Calculated properties

gaseous In(NMe3)⁻ (triplet, in loosely held pieces, anion of: (trimethylamine)indium) was studied in ωB97M-V//ωB97X-D3(BJ) (remark: the singlet is spin-contaminated, so the true gap is probably about twice this), where its electronic energy of the singlet relative to the triplet equals 0.13 eV.